Simulation summary

diamond-cubic Ge (space group Fd-3m), (111) surface, 9.8 Å film, hydrogen-capped by PBE+D3 => γ (relative to bulk and molecular H₂) 0.408 J m⁻²
c-Si, (001) surface plane, H-passivated thin film, t = 12.3 Å by SCAN (remark: doubtful: it includes the strain energy of another functional's geometry) => γ (relative to bulk and molecular H₂) 0.440 J m⁻²